DFT results

[LDA] Au3Ag3O4 in R-3m, +2.4% uniaxial strain along [0001]: mean density of states in a window of roughly ±0.2 eV centred on EF = 0.744 states/eV per atom
[r²SCAN] AgCaAs in P-6m2: mean density of states in a window of roughly ±0.2 eV centred on EF = 0.178 states/eV per atom, average Fermi velocity = 3.941 10⁵ m/s, GH = 25.76 GPa, VRH Young's modulus = 67.60 GPa, total energy with respect to the P63mc structure = 74.08 meV atom⁻¹, polycrystalline Poisson's ratio ν (Hill average) = 0.312
[PBEsol+D3] BiInAu2 in P4/mmm, -1.5% uniaxial strain along [100]: mean density of states in a window of roughly ±0.2 eV centred on EF = 0.439 states/eV per atom, average Fermi velocity = 9.825 10⁵ m/s
[GGA-PBEsol] Ag6Rh in I4/mmm: mean density of states in a window of roughly ±0.2 eV centred on EF = 0.593 states/eV per atom, spin polarisation near the Fermi level = -18.73 %, largest atomic spin magnetic moment = 0.359 Bohr magnetons
[vdW-DF2] IrTi2 in I4/mcm, on the lattice of Zr2Ir: mean density of states in a window of roughly ±0.2 eV centred on EF = 1.329 states/eV per atom
[LDA+SOC] Hf3Ta5 in P4/mmm: mean density of states in a window of roughly ±0.2 eV centred on EF = 1.526 states/eV per atom
[GGA-PBEsol] BiBa3As4 in Immm, +2.25% uniaxial strain along [001] (remark: doubtful): mean density of states in a window of roughly ±0.2 eV centred on EF = 0.350 states/eV per atom
[TM] Lu2AuCu in Pmc21: mean density of states in a window of roughly ±0.2 eV centred on EF = 0.731 states/eV per atom
[r2SCAN+D3(BJ)] Zr3SSe3Te2 in P3m1, -1.2% biaxial strain in the (0001) plane: mean density of states in a window of roughly ±0.2 eV centred on EF = 0.212 states/eV per atom, strain-induced change in total energy = 3.181 meV atom⁻¹, average in-plane normal stress (+ tensile, − compressive) = -1.578 GPa
[LDA] CoLaGe6 in P4/mmm (remark: doubtful): mean density of states in a window of roughly ±0.2 eV centred on EF = 0.603 states/eV per atom
[r²SCAN] CoWAs2 in P63/mmc, on the lattice of CoWP2: mean density of states in a window of roughly ±0.2 eV centred on EF = 0.419 states/eV per atom
[GGA-PBEsol] Re2NbS2Se4 in P3m1: mean density of states in a window of roughly ±0.2 eV centred on EF = 0.879 states/eV per atom